InGaNAs(11-20) surface (space group P3m1), 7.5 Å film
functional: DFT (r2SCAN)
IP: 5.29 eV